Simulation summary

Formula; System; Functional; Remark; Result
bare W(110) slab; "HfCl4 adsorbed on a full inhibitor layer of CF3C2H4SH (bound by CF3C2H4SH → C3H4SF3* + ½ H2; 6.1 per nm²), 1.48 nm² cell"; r2SCAN+rVV10; not checked against measurements; molecular adsorption energy (negative if bound) -0.35 eV
amorphous HfO2 with 6.7 OH/nm²; "reaction [CHO2]* + HfCl4 → Cl* + [CHO2]HfCl3* at a full inhibitor layer of HCOOH (bound by HCOOH + OH* → CHO2* + H2O; 6.7 per nm²), 1.19 nm² cell, gas at 10 Pa"; transition-state theory on HSE06-D3(BJ)//r2SCAN+rVV10; "not checked against measurements; from a constrained structure, not a true saddle; in the adsorbed product the ligand only bridges to the surface; no saddle was found; one patch of a glass that a learned potential made; the product can fall back, so it assumes a further step that takes 1 s; with estimated vibrations"; "log10 of the net rate per site in s⁻¹, ignoring competing reactions (150 °C) -1.1; log10 of the net rate per site in s⁻¹, ignoring competing reactions (250 °C) -3.1; log10 of the net rate per site in s⁻¹, ignoring competing reactions (350 °C) -4.8"
bare Ru(0001); "reaction C4H11O3Si* + H2 → Si(nBu)(OH)3 + H* at a full inhibitor layer of butyltrihydroxysilane (bound by Si(nBu)(OH)3 → SiC4H11O3* + ½ H2; 5.1 per nm²), 1.57 nm² cell, gas at 10 Pa"; transition-state theory on r2SCAN+rVV10; "this method missed its lab check on layers' densities and losses; other bonds change too"; "log10 of the reverse rate constant in s⁻¹ (250 °C) 11.8; Arrhenius activation energy of desorption of the gaseous product (250 °C) 1.72 eV; log10 of the prefactor of desorption of the gaseous product in s⁻¹ (250 °C) 23.1; log10 of the rate constant of desorption of the gaseous product in s⁻¹ (250 °C) 6.6"
amorphous WO3 with 4.1 OH per nm² (a model of tungsten's native oxide), carrying the product of O-H* + Mo(MeCp)(CO)2(NO) → O-Mo(CO)2(NO)* + MeCpH; reaction Mo(CO)2(NO)* + H2 → Mo(CO)(NO)(H2)* + CO, 1.46 nm² cell, gas at 10 Pa; transition-state theory on rev-vdW-DF2//r2SCAN+rVV10; "not checked against measurements; an approximate top, which may be no true saddle; includes a rearrangement of the surface; one patch of a glass that a learned potential made; the precursor's own reaction is doubtful"; "Arrhenius activation energy of the reaction from the adsorbed state (250 °C) 1.49 eV; log10 of the rate constant of the reaction from the adsorbed state in s⁻¹ (250 °C) 0.1"